Calculated properties

Formula & Space group & Case & Method & Remark & Resonant phonon-scattering frequency [THz] \\
\hline
3C-SiC & F$\bar{4}$3m, No. 216 & $\mathrm{Fe_{C}}$ center, q = +2, 2S = 2, relaxed to a structure like Fe_i + adjacent vacancy & PBEsol (partly with r2SCAN force constants) + T-matrix & not checked against measurements; the defect's scattering is probably a little low; a weak resonance can come from the cell's size; leaves out scattering by the defect's spin or reorientation; from a small supercell, whose images affect the defect strongly; rough, as it relaxed to another structure than r2SCAN's; that move may be an artifact of one k-point; rough, as its distortion may be an artifact of one k-point; sensitive to a small gap between the defect's levels & 3.6 \\